Q: What does dielectric-dependent r2SCAN hybrid on r2SCAN geometries give for the perfect 0° (screw) dislocation in cubic gallium arsenide GaAs (F-43m, cubic) (b = 1/2⟨110⟩, line direction ⟨110⟩, lowest-energy core found, periodic dislocation dipole, core separation 20 Å) (remark: not checked against measurements; a split core, whose energy depends on the cell; the lowest core is split in two, so its energy depends on the cell)?
A: The line energy of the dislocation, sum of core energy and elastic strain energy is 0.792 eV/Å.

Task: estimate the HSE06 on r2SCAN geometries result for the perfect 0° (screw) dislocation in cubic aluminum arsenide AlAs (F-43m, cubic) (Burgers vector 1/2⟨110⟩, line along ⟨110⟩, core structure: shuffle set, in the middle of a six-membered ring, dipole array with cores 20 Å apart) (remark: not checked against measurements).
Answer: line energy of the dislocation, sum of core energy and elastic strain energy 0.799 eV/Å